With r²SCAN+DMFT at 600 K with no U on the anions, we obtain for Co2GaRh3S8 [R-3m, rhombohedral] (double counting: following, bands: r2scan, kelvin: 600, wavelength: 633) a 633 nm optical reflectivity within DMFT of 38 %, a DMFT absorption coefficient at 633 nm of 23.8 per μm, a DMFT absorption onset (α = 5 μm⁻¹) in the insulating state of 1.0 eV and a DMFT solar absorptance of an insulating film 200 nm thick of 86 %. Calculations on NNa2 [Imm2, orthorhombic] (without spin polarization) with rev-vdW-DF2 yield a formation energy from the elements of -0.01 eV per atom.